DFT results

We ran HSE06 on beryllium replacing gallium (BeGa) in gallium mononitride (charge 0, spin 1/2, about C3v symmetry, nucleus: Be with 3 N at 1.71 Å, part of the defect, 2.65 Å from the atom with the most spin) and found that its principal ⁹Be hyperfine value (smallest in size) is 0.26 MHz, its principal ⁹Be hyperfine value (middle in size) is 1.96 MHz and its principal ⁹Be hyperfine value (largest in size) is 1.96 MHz.